DFT results

3C-SiC in F-43m, beryllium-for-carbon substitution (BeC), 1E20 defects/cm3 of charge +4, Be shifted off its lattice site (interstitial-like, adjacent vacancy), phonon scattering by carriers not included; r2SCAN + T-matrix and Boltzmann transport (remark: this method missed its lab check on dopants that give free carriers; the defect's scattering is probably a little low; may not be converged in the phonon mesh); lattice thermal conductivity at 200 K 349 W/(m K); lattice thermal conductivity at 400 K 178 W/(m K); lattice thermal conductivity at 600 K 125 W/(m K)
beta-Si<sub>3</sub>N<sub>4</sub> in P6<sub>3</sub>/m, selenium-for-nitrogen substitution (SeN), +1 charged defects on the threefold-axis N site (2c), 1×10^20 per cm³, phonon scattering by free carriers not included, mean over crystal directions; r2SCAN + T-matrix and Boltzmann transport (remark: this method missed its lab check on dopants that give free carriers; the defect's scattering is probably a little low; this method makes the pure crystal's conductivity far too high); lattice thermal conductivity at 200 K 119 W/(m K); lattice thermal conductivity at 400 K 68.4 W/(m K); lattice thermal conductivity at 600 K 48.9 W/(m K)
rutile SnO2 in P42/mnm, Zr on Sn's site, neutral, 1e20 defects/cm³, averaged over directions; HSE06 (partly with r2SCAN force constants) + T-matrix and Boltzmann transport (remark: the same calculation in r2SCAN missed its lab check); lattice thermal conductivity at 200 K 73.5 W/(m K); lattice thermal conductivity at 400 K 31.9 W/(m K); lattice thermal conductivity at 600 K 20.3 W/(m K)
In1 P1, sodium-for-indium substitution (NaIn), -2 charge state, 1 × 10²⁰ defects per cm³, excluding phonon scattering by free carriers; r2SCAN + T-matrix and Boltzmann transport (remark: this method missed its lab check on dopants that give free carriers; the defect's scattering is probably a little low); lattice thermal conductivity at 200 K 26.0 W/(m K); lattice thermal conductivity at 400 K 15.5 W/(m K); lattice thermal conductivity at 600 K 11.2 W/(m K)